Computed values

Q: What does r2SCAN meta-GGA give for Mg$_2$Hg$_2$Se$_3$Te (R3m) (in the Cd$_2$Hg$_2$Se$_3$Te lattice)?
A: The mean distance to the nearest neighbour is 2.663 Å and the mean distance from the Mg site to its 4 nearest neighbours is 2.689 Å.

Q: What does r2SCAN meta-GGA give for Cs$_3$O$_4$F (I4/mmm) (in the Rb$_3$O$_4$F lattice)?
A: The mean distance to the nearest neighbour is 2.048 Å and the mean distance from the Cs site to its first shell of neighbours is 2.933 Å.

Q: What does r2SCAN meta-GGA give for Ti6Cd2Cu (Fmmm) (+2.25% uniaxial strain along [010], other dimensions held)?
A: The mean distance to the nearest neighbour is 2.789 Å, the shortest distance from Cu to its first shell of neighbours is 2.776 Å and the longest distance from Cu to its first shell of neighbours is 3.041 Å.

Q: What does DFT (PBEsol) give for Pb$_2$Sb$_2$O$_7$ (lead antimonate) (C2/m) (in the Ca$_2$Sb$_2$O$_7$ lattice)?
A: The mean distance to the nearest neighbour is 1.952 Å and the mean distance from the Pb site to its 6 nearest neighbours is 2.408 Å.

Q: What does r2SCAN meta-GGA give for MoZn$_2$Al (P4/mmm) (+3% shear deformation between [100] and [001])?
A: The mean distance to the nearest neighbour is 2.661 Å, the shortest distance from Zn to its first shell of neighbours is 2.661 Å and the longest distance from Zn to its first shell of neighbours is 2.792 Å.

Task: estimate the r2SCAN meta-GGA result for BaMn$_2$Sn$_2$ (I4/mmm) (+1.5% shear deformation between [100] and [001]).
Answer: mean distance to the nearest neighbour 2.961 Å, shortest distance from Ba to its first shell of neighbours 3.675 Å and longest distance from Ba to its first shell of neighbours 3.837 Å

Task: estimate the r2SCAN meta-GGA result for Mg3ZrAu4 (Im-3m) (on the lattice of Mg3ZrIr4).
Answer: mean distance to the nearest neighbour 2.719 Å and mean distance from the Au site to its 8 nearest neighbours 2.719 Å

Task: estimate the r2SCAN+rVV10 result for SnMgSe$_2$ (P6$_3$mc) (under uniaxial strain of +1.6% in the [1$\bar{1}$00] direction, other dimensions fixed).
Answer: mean distance to the nearest neighbour 2.640 Å, shortest distance from Mg to its first shell of neighbours 2.547 Å and longest distance from Mg to its first shell of neighbours 2.653 Å

Task: estimate the r2SCAN meta-GGA result for Ta$_2$NbCN$_2$ (Pm) (+4.5% shear deformation between [100] and [010]).
Answer: mean distance to the nearest neighbour 2.074 Å, shortest distance from Ta to its first shell of neighbours 2.029 Å and longest distance from Ta to its first shell of neighbours 2.217 Å

Q: What does r2SCAN meta-GGA give for V$_4$SiSnC$_2$ (P$\bar{6}$m2) (in the V$_4$GaSnC$_2$ lattice)?
A: The mean distance to the nearest neighbour is 2.217 Å and the mean distance from the Si site to its 12 nearest neighbours is 2.791 Å.

Q: What does r2SCAN meta-GGA give for Fr2CdH4 (I4/mmm) (on the lattice of Fr2MgH4)?
A: The mean distance to the nearest neighbour is 2.336 Å and the mean distance from the Cd site to its 6 nearest neighbours is 2.097 Å.

Task: estimate the r2SCAN meta-GGA result for Zr$_2$WV$_3$ (R$\bar{3}$m) (in the Zr$_2$WMo$_3$ lattice).
Answer: mean distance to the nearest neighbour 2.838 Å and mean distance from the V site to its 6 nearest neighbours 2.685 Å